Within ωB97M-V//ωB97X-D3(BJ), gaseous CH3CHOC(O)CH3 (remark: not checked against measurements) is found to have an adiabatic electron affinity (EA_a) of 0.41 eV.

Zn on Al's site next to interstitial H in alpha-Al2O3 (space group R-3c) (charge 0, C1 symmetry, local vibrational mode: the highest of 3, mainly a stretch of O-H) was studied in r²SCAN (remark: rough, as the stretch pulls hard on its neighbours), where its harmonic frequency equals 3192 cm-1, its harmonic frequency with the defect's H replaced by D equals 2327 cm-1 and its harmonic vibrational frequency with ¹⁸O substituted for ¹⁶O at an O site 0.99 Å from the defect H atom equals 3181 cm-1.

Within LAK on r2SCAN geometries, a Ga atom (bonded to 4 O; 3.23 Å from the defect) at interstitial H (charge -1; as H on metal; nearest metals In at 1.9 Å, In at 2.0 Å, Ga at 3.2 Å, Ga at 3.3 Å and Ga at 3.4 Å) in amorphous InGaZnO4 (remark: such values missed their lab check; a learned potential made the glass; usually not the lowest form at this charge; includes a lasting rearrangement of the glass) is found to have a ⁷¹Ga quadrupole coupling C_Q (eQV_zz/h) of 16.8 MHz.

dissociative electron attachment to gas-phase CHFCl yielding CFCl⁻ + H was studied in CCSD(T)//ωB97X-D3(BJ) (remark: not checked against measurements), where its thermodynamic energy threshold E_thr at 0 K equals 2.17 eV.

Within RPBE//rev-vdW-DF2, the bond scission of adsorbed CH2CHCCH2 that gives CH2CHCCH* and H* on molybdenum (110) (remark: not checked against measurements) is found to have a reaction energy for separately adsorbed reactants and products of -0.69 eV.

A bromine atom occupying a nitrogen lattice site (Br(N)) in α-silicon nitride (space group P31c) (on the 6c site with 3 Si neighbours at a mean 1.73 Å) was studied in r²SCAN, where its Bader charge of the Br atom in charge state +2 equals -0.80 e, its Bader charge of the Br atom in charge state 0 equals -0.72 e, its Bader charge of the Br atom in charge state -1 equals -0.69 e, its Bader charge of the Br atom in charge state -2 equals -0.72 e and its Bader charge of the Br atom in charge state -3 equals -0.70 e.

w-AlN:Y with Y at 50% of cation sites (stress-free, one quasi-random Al24Y24N48 cell, single domain) was studied in r2SCAN+rVV10 (remark: not checked against measurements), where its piezoelectric tensor element e33 equals 2.64 C/m², its piezoelectric tensor element e31 equals -0.77 C/m², its piezoelectric tensor element e15 equals -0.28 C/m² and its e31,f equals -2.51 C/m².

A zinc atom occupying a scandium lattice site (Zn(Sc)) in scandium trialuminide (space group Pm-3m) was studied in r²SCAN, where its relaxation volume V_rel calculated with a supercell of 216 lattice sites equals -1.3 Å³, its d_min(defect–Al) equals 2.84 Å and its Bader charge of the Zn defect atom equals -0.32 e.

Within CCSD(T)//ωB97X-D3(BJ), the ligand-exchange pathway from Si(CH3)4 + AlH3 to SiH(CH3)3 + AlH2(CH3) in the gas phase (remark: not checked against measurements) is found to have an enthalpy change of the reaction at 298 K of 2.4 kJ mol⁻¹.

Within r2SCAN+rVV10, the reaction La-O + NH3 → La-NH2 + H-O of one molecule with one La-O bond in a-LaAlO3 (at one 2.59 Å bond picked as typical, with the attacked La bonded to 7 O, and the leaving O to 1 Al and 3 La at angles of 92°, 99° and 102° to the bond) (remark: this method missed its lab check on reaction energies; a learned potential made the glass; other bonds change too; the search is unsure in glasses with a metal) is found to have an E(product) − E(empty glass) − E(free molecule) of 1.29 eV.

wurtzite ZnO with Be on 25% of the cation sites ((0001) film at +3% biaxial strain, one quasi-random Zn36Be12O48 cell) was studied in r²SCAN (remark: not checked against measurements), where its longitudinal sound velocity v33^D equals 6.63 km s⁻¹.

The (201) surface of HfSi (space group Pnma) (outer planes as cut: Si/HfSi/Hf/Hf at depths of 0.0/0.6/1.2/1.4 Å, axes: 6.9 × 3.8 × 5.2 Å) was studied in rev-vdW-DF2 (remark: not checked against measurements), where its E_surf equals 2.45 J/m².

a regular C-C bond with added H near the interface of SiO2 on the polar faces of 4H-SiC (model 4) (1.1 Å into the 4H-SiC from interface 1, the Si face, (0001), of 4H-SiC against SiO2) was studied in HISS (remark: one site in one model; the defect moves or rebonds away from this site; the passivant doesn't stay bonded at the defect; not checked against measurements), where its Eb(H) at constant q = +1 (vs. free H atom, Eb > 0 means bound) equals 4.05 eV and its BE vs. free H atom (EF at 4H-SiC VB edge, positive = bound) equals 2.83 eV.

The reaction Si-O + H2O → Si-OH + H-O of one molecule with one Si-O bond in a-Si2N2O (at one 1.63 Å bond picked for a low transition state, with the attacked Si bonded to 3 O and 1 N, and the leaving O to 2 Si at an angle of 122° to the bond) was studied in r2SCAN+rVV10 (remark: a learned potential made the glass; the attacked bond doesn't fully break), where its ZPE correction to the TS energy (relative to the gas-phase molecule and the empty glass) equals 0.00 eV and its ZPE-corrected minus uncorrected reaction energy (both measured from the free gas and the empty glass) equals 0.13 eV.

Within transition-state theory on ωB97M-V//r2SCAN+rVV10, the reaction O-H* + MoO2Cl2 → O-MoO2Cl* + HCl at a full inhibitor layer of butanethiol (bound by BuSH + OH* → C4H9S* + H2O; 3.0 per nm²), less one molecule per cell, on hydroxylated m-ZrO2(-111) with 4.5 bridging OH/nm² (1.33 nm² cell, gas at 10 Pa) (remark: not checked against measurements; from a constrained structure, not a true saddle; the products lie above the transition state; the separated products may be too high; with estimated vibrations) is found to have a log10(net TOF / s⁻¹) at 250 °C, without competing reactions of -3.9, a log10(net TOF / s⁻¹) at 400 °C, without competing reactions of 0.0 and a log10(net TOF / s⁻¹) at 550 °C, without competing reactions of 2.3.

interstitial B at the Σ7 (321)[-111] symmetric tilt grain boundary in bcc W (one B atom per 0.38 nm² of boundary, pulled along its normal at 0 K with the lateral lattice held, 60-site bicrystal 5.5 Å across at its narrowest with boundaries 13 Å apart) was studied in r²SCAN (remark: not checked against measurements), where its relative change in ideal tensile strength, (σ_max − σ_max(clean GB))/σ_max(clean GB) equals 16.1 %.